Computed values

rev-vdW-DF2//r²SCAN+rVV10 predicts that bis(N,N'-diisopropylacetamidinato)cobalt adsorbed on bare TiN(100) (1.78 nm² cell) (remark: not checked against measurements; the adsorbed molecule has a nearly broken bond) has a molecular adsorption energy (negative if bound) of -2.87 eV.
optB88-vdW//r²SCAN+rVV10 predicts that H2 adsorbed on amorphous HfO2 with 6.7 OH per nm², carrying the product of O-H* + Ru(EtCp)(dmpd) → O-Ru(EtCp)* + Hdmpd (1.19 nm² cell) (remark: not checked against measurements; one patch of a glass that a learned potential made; the reference surface relaxed to a lower form) has a molecular adsorption energy (negative if bound) of -0.15 eV.